rhombohedral SiS2F12 in R-3, No. 148 was studied in r²SCAN+rVV10, where its theoretical density equals 2.59 g/cm3, its E_hull (compound itself excluded from the hull) equals 14 meV/atom and its cohesion energy equals 3.74 eV atom⁻¹.
rock-salt LaP in Fm-3m (temperature: 900, bands: hse06, carriers: electrons, doping: 19) was studied in derived from AMSET without the carriers' screening of phonons (r²SCAN's bands fitted to HSE06's, with spin-orbit coupling), and from the phonons' Boltzmann equation (r²SCAN), where its figure of merit zT at 900 K and optimal electron doping, with κl scaled from its 300 K value equals 0.38.
Within phonons alone in PBEsol, with the spins held in order, at 300 K, tetragonal FeCoPt2 in P4/mmm, No. 123 is found to have a resistivity due to electron-phonon scattering at 300 K of 4.23 μΩ cm and an electron mean free path due to electron-phonon scattering at 300 K of 34.1 nm.
tetragonal LiGa2Al in P4/mmm, No. 123 was studied in r²SCAN, where its total magnetic moment per atom equals 0.00 μ_B/atom.